Simulation summary

Formula; Symmetry; System; Method; Result
ScRu2Sn; P4/mmm; Ru-99 Moessbauer spectrometry; r2SCAN; "δ(Ru) relative to metallic Ru -0.53 mm/s; Ru quadrupole coupling constant -0.25 mm/s; principal EFG component Vzz at the Ru site -3.27 ×10²¹ V/m²; ηQ(Ru) 0.76"
La6Ni4RuAl3Sn; P-6m2; Ru-99 Moessbauer spectrometry; r2SCAN; "δ(Ru) relative to metallic Ru 0.13 mm/s; Ru quadrupole coupling constant 0.68 mm/s; principal EFG component Vzz at the Ru site 8.79 ×10²¹ V/m²; ηQ(Ru) 0.00"
Cs2KRuCl6; Fm-3m; 99Ru Mössbauer spectrum; r2SCAN+rVV10; "δ(Ru) relative to metallic Ru -0.65 mm/s; Ru quadrupole coupling constant 1.42 mm/s; principal EFG component Vzz at the Ru site 18.4 ×10²¹ V/m²"
LaRuIrB2; I-4m2; Ru-99 Moessbauer spectrometry; r2SCAN; "δ(Ru) relative to metallic Ru -0.17 mm/s; Ru quadrupole coupling constant 1.02 mm/s; principal EFG component Vzz at the Ru site 13.2 ×10²¹ V/m²; ηQ(Ru) 0.00"
Sc3NbRu4; I4/mmm; 99Ru Mössbauer spectrum; r2SCAN; "δ(Ru) relative to metallic Ru -0.07 mm/s; Ru quadrupole coupling constant 0.01 mm/s; principal EFG component Vzz at the Ru site 0.159 ×10²¹ V/m²; ηQ(Ru) 0.11"
Na4U3RuN8; R-3m; Ru-99 Moessbauer spectrometry; r2SCAN; "δ(Ru) relative to metallic Ru -0.83 mm/s; Ru quadrupole coupling constant -1.13 mm/s; principal EFG component Vzz at the Ru site -14.6 ×10²¹ V/m²; ηQ(Ru) 0.00"
Sc3RuAu2; P4/mmm; 99Ru Mössbauer spectrum; r2SCAN; "δ(Ru) relative to metallic Ru -0.09 mm/s; Ru quadrupole coupling constant 0.44 mm/s; principal EFG component Vzz at the Ru site 5.68 ×10²¹ V/m²; ηQ(Ru) 0.00"
ScRuRh2B; P4/mmm; 99Ru Mössbauer spectrum; r2SCAN; "δ(Ru) relative to metallic Ru -0.29 mm/s; Ru quadrupole coupling constant -0.75 mm/s; principal EFG component Vzz at the Ru site -9.67 ×10²¹ V/m²; ηQ(Ru) 0.00"